First-principles data

(100) tetragonal Nb2TaSi2 surface (P4/mbm, tetragonal), t_film = 13.4 Å by optB88-vdW → E_vac − EF 4.58 eV
Zr3FeCu (C2/m), (100) surface, 15.7 Å film by HSE03 → density of states within about 0.2 eV of the Fermi energy 0.739 states/eV per atom
orthorhombic MgB7 (Imma, orthorhombic), barium on the magnesium site (12-fold site), substituted fraction x = 1/4 by PET-OMAD-S+D3(BJ) (machine-learned potential) → ΔE_sub 6.43 eV
hexagonal RuWHfC (P-6m2, hexagonal), neutral interstitial hydrogen, supercell of 32 atoms by PBEsol+DMFT → maximum dynamically screened moment of a d shell in the paramagnetic state 0.094 Bohr magnetons, largest instantaneous d-shell magnetic moment 1.577 Bohr magnetons